formula	symmetry	system	functional	result	measured
rhombohedral HgCoS₂	R3̄m	-	DFT-r2SCAN	unit-cell parameter a 3.370 Å; unit-cell edge length c 22.52 Å; density ρ 7.277 g/cm³; mean NN distance 2.342 Å; average distance between Hg and its 2 nearest neighbours 2.636 Å	-
orthorhombic ScNiGa₂	Cmcm	-	optB88-vdW	mean density of states in a window of roughly ±0.4 eV centred on EF 0.437 states/eV per atom	-
rutile lead dioxide	-	substitutional Si impurity at the Pb site (Si(Pb)), 1 in every 8 substituted	sX-LDA	calculated largest eigenvalue gap in the neighborhood of the Fermi level 0.310 eV; calculated highest occupied to lowest unoccupied eigenvalue gap 0.310 eV	undoped PbO2 (β, P42/mnm): optical gap 1.7 eV
tetragonal Fe₇Ga	I4/mmm	-	MS0	mean density of states in a window of roughly ±0.4 eV centred on EF 0.659 states/eV per atom; spin polarization near EF -15.97 %; maximum atom-resolved spin moment 2.563 μB	-